## one tantalum atom on an unsupported hexagonal BN monolayer with a 21.8° tilt boundary of five- and seven-membered rings, with B-B bonds
HSE06+rVV10 on r2SCAN+rVV10 geometries results
remark: not checked against measurements
out-of-plane diffusion barrier across the sheet from the top side, from the landing site: 1.97 eV
through-sheet diffusion barrier from below, starting at the landing site: 1.97 eV